Calculated properties

yttrium aluminum garnet (Y$_3$Al$_5$O$_{12}$), Li replacing Al (Li$_\text{Al}$), at the 24d position, 4 × O at ⟨d⟩ = 1.77 Å
functional: DD-RSH-CAM
remark: this charge state isn't settled
shortest Li–O bond length, q = +4: 1.79 Å
Li displacement from the ideal lattice site, charge state +4: 1.75 Å

ordered Hf$_{0.5}$Zr$_{0.5}$O$_2$ (P2$_1$, #4), Li at an interstitial site (Li$_\text{i}$), ordered alloy
functional: DD-RSH-CAM
remark: this charge state isn't settled
shortest Li–O bond length, q = -1: 1.80 Å